{"formula": "PdCd4Ag8Ge3Te12Se4(11-2) surface", "sg": "Cm", "xc": "r2SCAN+rVV10", "remark": "perhaps lowered by a distortion", "surface energy [J m⁻²]": 0.4}
{"formula": "olivine-type dicalcium germanate", "xc": "a search for surface states (r2SCAN)", "calculated energy depth to which empty surface states extend into the bandgap [eV]": 0.38, "calculated extent of occupied surface states into the band gap [eV]": 0.12, "calculated energy range of the band gap covered by surface states [eV]": 0.50}
{"formula": "Sb2Se2S", "sg": "Pnma", "xc": "r2SCAN+rVV10", "remark": "no self-trapped carrier was found", "stabilisation energy of the self-trapped hole relative to the delocalised hole [eV]": 0.00}
{"formula": "stibnite diantimony trisulfide", "xc": "r2SCAN+rVV10", "density [g/cm³]": 4.56, "formation energy with respect to competing phases [meV atom⁻¹]": -69, "E_coh [eV atom⁻¹]": 3.26, "measured": "density = 4.63 g/cm³ (stibnite, calculated from X-ray cell), cohesive energy = 3.12 eV per atom (heats of formation)"}
{"formula": "Ta3Nb2Re", "sg": "Cmmm", "xc": "r2SCAN+rVV10", "volume [A^3/atom]": 17}
{"formula": "GaNb3Si(210) surface", "sg": "Cmmm", "xc": "r²SCAN", "surface energy [J m⁻²]": 2.5}
{"formula": "silver orthothiophosphate", "sg": "Pmn2_1", "case": "silver-site platinum", "xc": "r2SCAN, against HSE06's band edges", "defect donor level below the conduction band edge [eV]": 1.53, "acceptor transition level relative to the valence band maximum [eV]": 1.21, "deepest defect level measured from the nearest band edge [eV]": 1.03, "defect luminescence band maximum [eV]": 0.83, "classical capture barrier [eV]": 0.45}
{"formula": "InCu5La(110) surface", "sg": "Pnnm", "xc": "r²SCAN", "surface energy [J m⁻²]": 1.3}